Computed values

Compound, Case, Functional, Remark, Energy change on desorption of the etch product [eV]
amorphous Al2O3 (7.2 F nm⁻²), "reaction AlI2* + F* → Al vacancy + AlFI2(g) at a top Al atom (originally bonded to 2 O and 2 F), 1.11 nm² cell", r2SCAN+rVV10, "not checked against measurements; a state may be metastable; one patch of a glass that a learned potential made; the surface is metastable, as it has a lower form", 3.06